First-principles data

CaPt₂Ga₂ (space group No. 129), (100) facet, 4.1-Å-thick slab
functional: vdW-DF3-opt2
remark: doubtful: it includes the strain energy of another functional's geometry
surface energy: 1.10 J/m2

HfNb2C3 (space group P-3m1), (10-10) surface, 11.0 Å film
functional: MS-PBEl
average DOS within approximately ±0.2 eV of the Fermi level: 0.257 states/eV per atom

La2Ni4AuSb3 (space group P-4m2), Ag substituting for Au, 1 in 4
functional: HSE
average DOS within approximately ±0.4 eV of the Fermi level: 0.350 states/eV per atom

fluorite-type HgF₂
functional: vdW-DF
calculated energy band gap: 1.34 eV

PtAu5 (space group Cmmm), (010) surface, 17.9 Å film
functional: PET-OMat-S (machine-learned potential)
surface energy: 0.93 J/m2

Ta₂NbW₃C₆ (space group No. 8)
functional: DFT-LDA
average DOS within approximately ±0.4 eV of the Fermi level: 0.514 states/eV per atom

Ta3W2Mo3P8 (space group Pm), neutral W-on-Ta antisite (site 2 of 3), 32-atom cell, from the pure elements
functional: WC
remark: doubtful: it includes the strain energy of another functional's geometry
energy of formation: 1.08 eV

Pd₃CuGa₂ (space group No. 123), (110) facet, 6.6-Å-thick slab
functional: HSE
calculated energy band gap: 0.00 eV

TiMo₃S₄Se₄ (space group No. 156), V_S× defect (site 1 of 4), periodic cell with 36 atoms
functional: GFN1-xTB (tight binding)
remark: doubtful: it relaxed to a cell whose proportions differ from the given one's by over 8%
average DOS within approximately ±0.4 eV of the Fermi level: 0.301 states/eV per atom

Hf₉In₂Ga₂₅ (space group No. 44), middle one of the dopant pairs
functional: HSE
average DOS within approximately ±0.4 eV of the Fermi level: 0.217 states/eV per atom

Nb₅Mn₄Ru (space group No. 123), (110) facet, 8.6-Å-thick slab
functional: GGA-PBEsol
mean distance to the closest neighbouring atom: 2.530 angstrom
film thickness measured between the outermost atomic centers: 6.649 angstrom
minimum nearest-neighbour distance: 2.398 angstrom

CsCl-type ScZn, (110) facet, 4.7-Å-thick slab
functional: r²SCAN
mean distance to the closest neighbouring atom: 2.765 angstrom
film thickness measured between the outermost atomic centers: 2.349 angstrom
minimum nearest-neighbour distance: 2.765 angstrom

PbCdSn₂Se₄ (space group No. 47)
functional: HSE
calculated energy band gap: 0.00 eV

Y₃PtAu₂In₃ (space group No. 157)
functional: HISS
average DOS within approximately ±0.4 eV of the Fermi level: 0.394 states/eV per atom

SrSn₂Se₃ (space group No. 164), (101̄0) facet, 11.1-Å-thick slab
functional: HSE
electron affinity χ: 4.09 eV

CoPdNi2 (space group P-6m2), (11-20) surface, 6.4 Å film
functional: vdW-DF-C09
workfunction: 4.42 eV

ScTiNi (space group P-62m), Nb substituting for Sc, 1 in 9
functional: r2SCAN+SOC
average DOS within approximately ±0.4 eV of the Fermi level: 0.814 states/eV per atom

Ga₅PAs₃Sb (space group No. 8), (010) facet, 4.0-Å-thick slab
functional: HISS+SOC
calculated smallest direct gap: 2.487 eV

ZrCu₇Al₅ (space group No. 8), V_Cu× defect (site 2 of 3), periodic cell with 26 atoms
functional: HSE
average DOS within approximately ±0.4 eV of the Fermi level: 0.266 states/eV per atom

LaRuSn (space group No. 12)
functional: r²SCAN
E_f: -0.63 eV/atom

HfWSi (space group No. 62), Ge_Si defect, 1 out of 8
functional: GGA-PBEsol
ΔE_sub: 0.54 eV

ordered MgBr₀.₅I₁.₅ (space group No. 6)
functional: PET-MAD-S 1.6+D3(BJ) (machine-learned potential)
B0: 17 GPa

Pd₈Zn₃P₂ (space group No. 65)
functional: GGA-PBEsol
wavenumber of the lowest-lying optical phonon at the Brillouin zone centre (negative if imaginary): 55.48 cm⁻¹

Hf5Ru4Zn (space group P4/mmm), neutral Hf vacancy (site 1 of 3), 40-atom cell, from the pure elements
functional: GGA-PBEsol
energy of formation: 4.45 eV

La2Au3Zn6 (space group P31m), neutral La-on-Zn antisite (8-fold site), 33-atom cell
functional: HSE
average DOS within approximately ±0.4 eV of the Fermi level: 0.457 states/eV per atom

La₃Ir₇Pt₂ (space group No. 12)
functional: mBEEF
average DOS within approximately ±0.4 eV of the Fermi level: 0.800 states/eV per atom

Zr₆GaBi₂ (space group No. 189)
functional: r²SCAN
mean atomic volume: 22.8 Å³ per atom

Cd₃O₂S (space group No. 9), (010) facet, 17.0-Å-thick slab
functional: GGA-PBEsol
electron affinity χ: 5.53 eV

Cr3Si-type Nb₃Sb, V_Sb× defect, periodic cell with 32 atoms
functional: r²SCAN
average outward movement of the atoms coordinating the defect site: -0.018 angstrom
maximum host-atom displacement: 0.021 angstrom

Hf₄CrN₄ (space group No. 87)
functional: HSE
calculated energy band gap: 0.00 eV

CsFeMo2O8 (space group P-3m1)
functional: r²SCAN
remark: not the ground state
max. atomic spin moment ms: 4.081 μ_B

Zr₂Co₂Al (space group No. 71)
functional: HSE
calculated energy band gap: 0.00 eV